Simulation summary

[HSE06 ΔSCF on r2SCAN+rVV10 geometries] OH-terminated α-cristobalite SiO2(101) bearing 4.9 single Si–OH groups per square nanometer, C atom (in C3MnO3; bonded to O and Mn; one of 3 alike) of the adsorbed product of the step O-H* + Mn(MeCp)(CO)3 → O-Mn(CO)3* + MeCpH, adsorbate coverage of 0.61 per nm² (remark: its lab check passed, but had no case like this; the product may have lower forms; less sure, as electrons probably drifted into a level that the hole pulls down): C 1s binding energy (referenced to the vacuum level of the adsorbate-free surface, calibrated to one measured line) = 293.35 eV